Calculated properties

Task: estimate the r2SCAN with spin–orbit coupling result for Hf₃In₃Mn₂ (P6̄2m).
Answer: orbital moment μ_L of Hf for spins parallel to the c axis -0.046 μB, orbital moment μ_L of Mn for spins parallel to the c axis -0.014 μB and orbital moment of Hf for a-axis magnetisation -0.049 μB

Q: What does r2SCAN with spin–orbit coupling give for VRh3Ga2 (P4/mmm)?
A: The V orbital magnetic moment (spin quantization axis along [110]) is -0.003 μB.

Task: estimate the r2SCAN with spin–orbit coupling result for Co₁₀V₂Y (Immm).
Answer: orbital moment μ_L of Y for spins parallel to the c axis -0.025 μB, orbital moment μ_L of V for spins parallel to the c axis -0.024 μB and Y orbital magnetic moment (spin quantization axis along b) -0.017 μB

Task: estimate the r2SCAN with spin–orbit coupling result for FePPt₅ (P4/mmm).
Answer: orbital moment μ_L of Fe for spins parallel to the c axis 0.006 μB and orbital moment of Fe for a-axis magnetisation 0.044 μB

Q: What does r2SCAN with spin–orbit coupling give for I₄LiMnTl (I4̄)?
A: The orbital moment μ_L of I for spins parallel to the c axis is 0.001 μB, the orbital moment of Mn for a-axis magnetisation is 0.018 μB and the orbital moment of I for a-axis magnetisation is 0.002 μB.

Q: What does r2SCAN with spin–orbit coupling give for F₈InMoNa₂ (Cmmm)?
A: The Mo orbital magnetic moment (spin quantization axis along b) is -0.079 μB and the orbital moment of Mo for a-axis magnetisation is -0.075 μB.

Q: What does r2SCAN with spin–orbit coupling give for FeMn₂Zn (Pmm2)?
A: The orbital moment of Fe for a-axis magnetisation is 0.050 μB, the orbital moment of Zn for a-axis magnetisation is -0.002 μB, the Fe orbital magnetic moment (spin quantization axis along b) is 0.049 μB and the Zn orbital magnetic moment (spin quantization axis along b) is -0.002 μB.

Q: What does r2SCAN with spin–orbit coupling give for Ba2MnPt3Sb4 (P-4m2)?
A: The orbital moment μ_L of Mn for spins parallel to the c axis is 0.012 μB and the Mn orbital magnetic moment (spin quantization axis along [110]) is 0.023 μB.

Q: What does r2SCAN with spin–orbit coupling give for TlYCrCl6 (C2)?
A: The Cr orbital magnetic moment (spin quantization axis along b) is -0.009 μB.

Task: estimate the r2SCAN with spin–orbit coupling result for CoNNi₂Pd (P4/mmm).
Answer: orbital moment μ_L of Co for spins parallel to the c axis 0.083 μB, orbital moment μ_L of Pd for spins parallel to the c axis 0.026 μB and orbital moment of Co for a-axis magnetisation 0.050 μB

Q: What does r2SCAN with spin–orbit coupling give for CrRu₅Ti₆ (Immm)?
A: The orbital moment μ_L of Cr for spins parallel to the c axis is 0.004 μB and the orbital moment of Cr for a-axis magnetisation is 0.004 μB.

Task: estimate the r2SCAN with spin–orbit coupling result for ZrMnAu6 (C2/m).
Answer: m_orb(Mn) for M ∥ [0.58 0 1] -0.002 μB and Mn orbital magnetic moment (spin quantization axis along [4 0 1̄]) -0.003 μB

Q: What does r2SCAN with spin–orbit coupling give for CoRh₄SnZn₂ (P4/mmm)?
A: The orbital moment μ_L of Rh for spins parallel to the c axis is 0.016 μB and the orbital moment of Rh for a-axis magnetisation is 0.011 μB.

Task: estimate the r2SCAN with spin–orbit coupling result for K3ZnMn2F9 (P-3m1).
Answer: orbital moment μ_L of Mn for spins parallel to the c axis 0.002 μB and orbital moment of Mn for a-axis magnetisation 0.002 μB

Q: What does r2SCAN with spin–orbit coupling give for FeMn₂Rh₃ (P4/mmm)?
A: The orbital moment μ_L of Mn for spins parallel to the c axis is 0.019 μB, the orbital moment μ_L of Fe for spins parallel to the c axis is 0.060 μB, the orbital moment of Mn for a-axis magnetisation is 0.018 μB and the orbital moment of Fe for a-axis magnetisation is 0.058 μB.

Q: What does r2SCAN with spin–orbit coupling give for NiSe₅ (Cmmm)?
A: The Ni orbital magnetic moment (spin quantization axis along b) is 0.053 μB.

Q: What does r2SCAN with spin–orbit coupling give for Ag₂Fe₂O₅Se₂Sr₃ (I4/mmm)?
A: The orbital moment μ_L of Fe for spins parallel to the c axis is 0.018 μB and the Fe orbital magnetic moment (spin quantization axis along [110]) is 0.018 μB.

Q: What does r2SCAN with spin–orbit coupling give for Fe2HfSb (P63/mmc)?
A: The Hf orbital magnetic moment (spin quantization axis along [120]) is -0.031 μB.

Q: What does r2SCAN with spin–orbit coupling give for FeGe₂Y (Pnma)?
A: The Y orbital magnetic moment (spin quantization axis along b) is -0.004 μB and the orbital moment μ_L of Y for spins parallel to the c axis is -0.007 μB.

Task: estimate the r2SCAN with spin–orbit coupling result for MnTe₂Y₆ (P6̄2m).
Answer: orbital moment μ_L of Mn for spins parallel to the c axis 0.004 μB and orbital moment of Mn for a-axis magnetisation 0.002 μB

Q: What does r2SCAN with spin–orbit coupling give for C₃FeSc₃ (Cmcm)?
A: The Fe orbital magnetic moment (spin quantization axis along b) is 0.025 μB and the orbital moment of Fe for a-axis magnetisation is 0.027 μB.

Task: estimate the r2SCAN with spin–orbit coupling result for NiPd₁₄Rh (Amm2).
Answer: Rh orbital magnetic moment (spin quantization axis along b) 0.107 μB and orbital moment μ_L of Rh for spins parallel to the c axis 0.105 μB

Task: estimate the r2SCAN with spin–orbit coupling result for FeMoP₂ (P6₃/mmc).
Answer: orbital moment μ_L of Fe for spins parallel to the c axis 0.035 μB and orbital moment of Fe for a-axis magnetisation 0.034 μB

Q: What does r2SCAN with spin–orbit coupling give for La2Co3NiP4 (P-4m2)?
A: The orbital moment μ_L of La for spins parallel to the c axis is -0.005 μB and the orbital moment of La for a-axis magnetisation is -0.004 μB.

Task: estimate the r2SCAN with spin–orbit coupling result for MgMnSe2 (R-3m).
Answer: m_orb(Mn) for M ∥ [0.50 1 0.21] 0.012 μB and m_orb(Mn) for M ∥ [0.50 1 −0.15] 0.012 μB

Task: estimate the r2SCAN with spin–orbit coupling result for Al₄CoRh₂ (P4/mmm).
Answer: orbital moment μ_L of Co for spins parallel to the c axis 0.035 μB

Task: estimate the r2SCAN with spin–orbit coupling result for Fe(H2PO4)3 (R-3c).
Answer: orbital moment μ_L of Fe for spins parallel to the c axis 0.012 μB and orbital moment of Fe for a-axis magnetisation 0.014 μB

Q: What does r2SCAN with spin–orbit coupling give for Cr₂GeTe₆ (P3̄1m)?
A: The orbital moment μ_L of Cr for spins parallel to the c axis is 0.020 μB, the orbital moment μ_L of Ge for spins parallel to the c axis is -0.003 μB, the orbital moment μ_L of Te for spins parallel to the c axis is 0.023 μB, the Cr orbital magnetic moment (spin quantization axis along [1 1̄ 0]) is 0.004 μB, the Ge orbital magnetic moment (spin quantization axis along [1 1̄ 0]) is -0.001 μB and the Te orbital magnetic moment (spin quantization axis along [1 1̄ 0]) is 0.018 μB.

Task: estimate the r2SCAN with spin–orbit coupling result for CoMnTiV (P4mm).
Answer: orbital moment of Mn for a-axis magnetisation 0.006 μB

Q: What does r2SCAN with spin–orbit coupling give for NiRhS4 (P21/c)?
A: The Rh orbital magnetic moment (spin quantization axis along b) is 0.014 μB, the m_orb(Ni) for M ∥ [−0.20 0 1] is 0.057 μB and the m_orb(Rh) for M ∥ [−0.20 0 1] is 0.001 μB.

Task: estimate the r2SCAN with spin–orbit coupling result for CaCrFeC2 (I-4m2).
Answer: orbital moment μ_L of Cr for spins parallel to the c axis 0.014 μB and orbital moment μ_L of Fe for spins parallel to the c axis 0.024 μB

Task: estimate the r2SCAN with spin–orbit coupling result for Ni₆PtRh₂ (C2/m).
Answer: m_orb(Rh) for M ∥ [0.72 0 1] 0.061 μB, m_orb(Pt) for M ∥ [0.72 0 1] 0.120 μB, Rh orbital magnetic moment (spin quantization axis along b) 0.064 μB and Pt orbital magnetic moment (spin quantization axis along b) 0.123 μB